{"formula": "rhombohedral RhInO4H2", "sg": "R-3m", "xc": "DFT-r2SCAN", "V/N [Å^3/atom]": 9.9}
{"formula": "Be2(BO3)(OH)", "sg": "Pbca", "xc": "DFT-HSE06", "computed energy gap [eV]": 7.87}
{"formula": "Ba4MnO5", "sg": "Pmmn", "xc": "r²SCAN+U", "formation energy [eV atom⁻¹]": -2.67}
{"formula": "Zr3Rh2IrBi3", "sg": "Imm2", "xc": "r²SCAN+rVV10", "formation energy [eV atom⁻¹]": -0.82}
{"formula": "orthorhombic Ni2Mg5O8", "sg": "Immm", "xc": "r²SCAN+U", "magnetization M [μB/atom]": 0.00}
{"formula": "Fe2CrO4", "sg": "Cmc21", "xc": "r²SCAN+U", "magnetization M [μB/atom]": 0.29, "experiment": "Fe2CrO4 (spinel, Fd-3m): saturation moment per atom = 0.292 μB (10 K)"}
{"formula": "rhombohedral CrLi3F6", "sg": "R-3", "xc": "r²SCAN+U", "formation energy [eV atom⁻¹]": -3.14}
{"formula": "tetragonal Bi2AcO4I", "sg": "P4/mmm", "xc": "r²SCAN+rVV10", "V/N [Å^3/atom]": 20.0}